Computed values

1. 15R-SiC, -1.2% isotropic strain within the (0001) plane: GGA-PBEsol electron band mass 0.35 m_0; vs experiment: unstrained SiC (15R, R3m): electron mass = 1 m_e